Computed values

HISS predicts that K_i–C_O in alpha-quartz silica (net spin 1 μB at charge 0 and 0 μB at charge -1) (remark: such values missed their lab check) has a vertical emission energy if radiative (electron capture at charge 0) of 2.73 eV, a vertical photoionization energy (electron release from charge -1) of 5.21 eV, a vertical emission energy if radiative (hole capture at charge -1) of 3.77 eV and a vertical photoionization energy (hole release from charge 0) of 6.24 eV.